Computed values

## AgInGeTe₄ in #82, Sr_Ag
hybrid DFT (HSE06) results
remark: further charges may be stable
(+/0) thermodynamic transition level above the valence band edge: 1.31 eV
donor ionization energy (+/0): 0.04 eV

## monoclinic HfO₂ in #14, V_O–Ti_Hf center
PBE0 results
(2+/+) thermodynamic transition level above the valence band edge: 3.46 eV
(+/0) thermodynamic transition level above the valence band edge: 4.55 eV
acceptor ionization energy (0/-): 4.86 eV
(-/2-) thermodynamic transition level above the valence band edge: 5.60 eV